[r²SCAN on r²SCAN+rVV10 geometries] hydroxylated monoclinic ZrO2(-111) surface (4.5 bridging OH/nm²), surface Zr atom (bonded to 6 O; 1.8 Å below the adsorbate-free surface's top heavy atom) beside reacted Hf(NEt2)4 (turned into C16H41HfN4 (with H from the slab, on O)), θ = 0.56 nm⁻² (remark: other products may be lower): Bader charge on Zr in the ground state = 2.62 e, Bader charge of Zr with the core hole (hole charge included) = 2.66 e
[r2SCAN] P42/nmc tetragonal Hf0.5Zr0.5O2:(Y,H), Y on 6.25% of cation sites, H on 3.12% of anion sites, 0 GPa, Hf15Zr15Y2O62H2 quasirandom supercell, single configuration (remark: not checked against measurements; the tetragonal cell has distorted in this method): shortest axis of the pseudocubic unit cell = 5.097 Å, intermediate pseudo-cubic cell parameter = 5.101 Å, length of the longest pseudocubic cell edge = 5.218 Å
[LDA] cubic zinc-blende AlN with 25% of the cations substituted by Zn and 8.33% by Mo, 0 GPa, Al32Zn12Mo4N48 quasirandom supercell, single configuration (remark: not checked against measurements): unit-cell edge length a = 4.416 Å
[LDA] cation-codoped polar orthorhombic ZrO2 containing Sc (6.25% of cation sites) and W (3.12% of cation sites), fully relaxed (zero stress), one Zr29Sc2WO64 SQS realization, single ferroelectric domain, Voigt axes 1 ∥ long lattice vector and 3 ∥ P counted from fluorite (remark: not checked against measurements): stiffness tensor element c44 = 85 GPa, stiffness tensor element c55 = 90 GPa, stiffness tensor element c66 = 127 GPa